r2SCAN gives InSnCu2 (space group P-3m1) (4 + 4 superlattice) a ρ of 8.088 g/cm3, an average nearest-neighbor distance of 2.597 angstrom, a lattice parameter a of 4.121 angstrom, a lattice parameter c of 20.14 angstrom, a Sn–neighbour distance averaged over the 6 closest atoms of 2.691 angstrom and an In–neighbour distance averaged over the 6 closest atoms of 2.692 angstrom.